Calculated properties

Compound	Space group	Functional	Remark	ΔE$_f$ [eV per atom]
Ca$_6$Te$_2$S$_3$Se	#5	MS0	doubtful: it includes the strain energy of another functional's geometry	-2.1